Q: What does r2SCAN+rVV10 give for the 121Sb Mössbauer spectrum of BaHfSb2 (space group R-3m)?
A: The isomeric shift of Sb referred to InSb is 1.11 mm/s, the Sb quadrupole coupling constant is 1.19 mm/s, the antimony electric field gradient (Vzz) is -2.72 ×10²¹ V/m² and the quadrupole asymmetry parameter for antimony is 0.00.

Q: What does r2SCAN+U give for BiFeTaO6 (space group P4_2nm)?
A: The average Bi Bader charge is 2.27 e, the average Fe Bader charge is 1.99 e, the average Ta Bader charge is 3.01 e and the average O Bader charge is -1.21 e.

Task: estimate the DFT-r2SCAN result for NbMoCo (space group Fddd).
Answer: plasma frequency ωp 2.73 eV, Fermi-surface rms average of vF 1.92 ×10⁵ m/s, ρ·λ 14.0 ×10⁻¹⁶ Ω m², lowest Drude plasma frequency 2.14 eV, max. plasma freq. 3.18 eV and product of bulk resistivity and mean free path (ρ0λ) along the optimal axis 10.9 ×10⁻¹⁶ Ω m²

Task: estimate the DFT-r2SCAN result for AuRu2O3F6 (space group Cm).
Answer: absolute difference between majority- and minority-spin VBM energies 0.11 eV and opposite-spin conduction band edge above the CBM 0.45 eV

Task: estimate the r2SCAN shifted to the HSE06 gap result for KBaAu3H6 (space group R3).
Answer: ordinary refractive index at 589 nm 2.17 and refractive index at 589 nm for light polarized along c 2.00

Q: What does DFT-r2SCAN give for LaCu2Ge2 (space group P4/nmm)?
A: The worst-axis ρ0λ is 22.6 ×10⁻¹⁶ Ω m².

Task: estimate the DFT-r2SCAN result for the 99Ru Mössbauer spectrum of NbFeRuPt (space group Pmmm).
Answer: Ru IS vs. Ru metal -0.14 mm/s, Ru quadrupole coupling constant -0.38 mm/s, ruthenium electric field gradient (Vzz) -4.87 ×10²¹ V/m² and quadrupole asymmetry parameter for ruthenium 0.81

Q: What does r2SCAN+rVV10 give for Sn5GeCl12 (space group C2/m)?
A: The average Bader volume of Sn is 22.6 Å3, the average Bader volume of Ge is 16.8 Å3 and the average Bader volume of Cl is 31.8 Å3.

Q: What does r2SCAN+U give for Rb2MgPu3O12 (space group P-1)?
A: The ΔE_hull is 69 meV atom⁻¹ and the density ρ is 6.04 g cm⁻³.

Q: What does DFT-r2SCAN give for Y2Zn3Ga5 (space group Ibam)?
A: The 4d-projected local density of states at the Fermi level per eV per yttrium atom is 0.45, the 3d-projected local density of states at the Fermi level per eV per zinc atom is 0.011, the 4s-projected local density of states at the Fermi level per eV per gallium atom is 0.061 and the 4p-projected local density of states at the Fermi level per eV per gallium atom is 0.17.

Task: estimate the DFT-r2SCAN result for SrAg2Ga2 (space group I4/mmm).
Answer: reflectance at 450 nm 72 %, reflectance at 550 nm 79 %, reflectance at 633 nm 80 % and reflectance at 650 nm 80 %

Q: What does DFT-r2SCAN give for Sc3O2N (space group Immm)?
A: The daylight transmittance of a 10 nm film is 78 %, the spectral extent of optical hyperbolicity is 0.00 eV and the interband ε2 averaged over 800–2500 nm is 8.1.

Task: estimate the DFT-r2SCAN result for Hf8Rh3Ag (space group P4/mmm).
Answer: average Bader volume of Hf 17.2 Å3, average Bader volume of Rh 22.0 Å3 and average Bader volume of Ag 23.2 Å3

Task: estimate the r2SCAN+rVV10 result for Cs2PaBr2Cl4 (space group C2/m).
Answer: abs(m_spin) on Pa (SOC) 0.86 μ_B and net spin magnetisation including spin-orbit coupling 0.94 μB per formula unit

Task: estimate the DFT-r2SCAN result for Ti5GaSi2 (space group I4/mcm).
Answer: elastic stiffness constant C11 287 GPa, elastic stiffness constant C12 57.4 GPa, elastic stiffness constant C13 83.5 GPa, elastic stiffness constant C33 172 GPa, elastic stiffness constant C44 80.1 GPa and elastic stiffness constant C66 94.8 GPa

Task: estimate the DFT-r2SCAN result for Ti3SbN (space group Cmcm).
Answer: ε′(633 nm) -1.1 and imaginary part of the dielectric function at 633 nm 17

Task: estimate the r2SCAN+rVV10 result for Sb2O2(CO3) (space group Cm).
Answer: shear elastic modulus 19.9 GPa, E 49.7 GPa, Poisson's ratio σ 0.25, density ρ 4.94 g cm⁻³, bulk modulus −V(∂P/∂V) 26.4 GPa and elastic anisotropy index Aᵁ 2.9

Q: What does DFT-r2SCAN give for triple perovskite NaBa3Os2O9?
A: The Os–O nearest-neighbor distance is 1.87 angstrom, the Na–O nearest-neighbor distance is 2.25 angstrom and the Ba–O nearest-neighbor distance is 2.92 angstrom.

Q: What does DFT-r2SCAN give for SrCa3Ru4O12 (space group Pm)?
A: The Ru–O nearest-neighbor distance is 1.97 angstrom, the Ca–O nearest-neighbor distance is 2.32 angstrom and the Sr–O nearest-neighbor distance is 2.42 angstrom.

Q: What does DFT-r2SCAN give for Sc2Mg2Ag2AuIn (space group P-4m2)?
A: The average Sc Bader charge is 1.53 e, the average Mg Bader charge is 1.55 e, the average Ag Bader charge is -1.30 e, the average Au Bader charge is -2.10 e and the average In Bader charge is -1.45 e.

Task: estimate the r2SCAN+rVV10 result for Ba2GaTeSe5 (space group Cmc2_1).
Answer: Ba 5p PDOS per atom integrated over occupied states 6.0, barycentre of the filled part of the Ba 5p band referenced to the Fermi energy -13.41 eV, Ga 4s PDOS per atom integrated over occupied states 1.1, barycentre of the filled part of the Ga 4s band referenced to the Fermi energy -7.60 eV, Ga 4p PDOS per atom integrated over occupied states 1.8 and Te 5s PDOS per atom integrated over occupied states 1.9

Q: What does r2SCAN + SOC give for In2CrVO6 (space group R3)?
A: The local orbital moment on Cr for spin quantisation along the c axis is -0.026 μ_B, the local orbital moment on V for spin quantisation along the c axis is -0.025 μ_B, the chromium orbital moment m_orb for S ∥ a is -0.026 μ_B and the vanadium orbital moment m_orb for S ∥ a is -0.035 μ_B.

Q: What does DFT-r2SCAN give for Ti6FeAl2 (space group P-62m)?
A: The total magnetic moment per atom is 0.00 Bohr magnetons per atom.

Task: estimate the DFT-r2SCAN result for Ba2Rh2In (space group C2/c).
Answer: NN Rh–Rh separation 2.66 angstrom, Rh–In nearest-neighbor distance 2.77 angstrom and Ba–Rh nearest-neighbor distance 3.18 angstrom

Task: estimate the DFT-r2SCAN result for La2PtO4 (space group Cmce).
Answer: average electron effective mass 2.10 m_0

Task: estimate the DFT-r2SCAN result for lithium aluminum selenide (space group Pna2_1).
Answer: elastic stiffness constant C11 69.7 GPa, elastic stiffness constant C12 31.8 GPa, elastic stiffness constant C13 21.5 GPa, elastic stiffness constant C22 58.6 GPa, elastic stiffness constant C23 24.1 GPa and elastic stiffness constant C33 75.8 GPa

Task: estimate the r2SCAN+rVV10 shifted to the HSE06 gap result for PaHTeS (space group R3m).
Answer: long-wavelength limit of the optical refractive index n∞ 3.18, clamped-ion dielectric permittivity ε(∞) 10.1, real part of the complex refractive index at 589 nm 4.49, zero-frequency electronic birefringence Δn(0) 0.253, birefringence Δn at 589 nm 0.545 and direct absorption onset at α = 1 μm⁻¹ 2.06 eV

Task: estimate the DFT-r2SCAN result for Zr3MnN (space group Cmcm).
Answer: formation enthalpy -0.85 eV atom⁻¹

Q: What does DFT-r2SCAN give for cadmium hexacyanoosmate(II) (space group P-31m)?
A: The average Cd Bader charge is 1.39 e, the average Os Bader charge is 1.28 e, the average C Bader charge is 0.85 e and the average N Bader charge is -1.53 e.

Q: What does r2SCAN+rVV10 give for Rb2PdWS4 (space group Fddd)?
A: The calculated smallest valence-to-conduction band separation at the same k-point is 1.39 eV and the calculated band gap including spin-orbit coupling is 1.08 eV.

Task: estimate the DFT-r2SCAN result for niobium oxynitride (space group P1).
Answer: elastic stiffness constant C44 89.8 GPa, elastic stiffness constant C55 154 GPa, elastic stiffness constant C66 103 GPa, elastic stiffness constant C14 -1.6 GPa, elastic stiffness constant C15 -0.4 GPa and elastic stiffness constant C16 -50.6 GPa

Q: What does DFT-r2SCAN give for V6IrSi (space group Pm-3)?
A: The ε′(633 nm) is -8.8 and the imaginary part of the dielectric function at 633 nm is 34.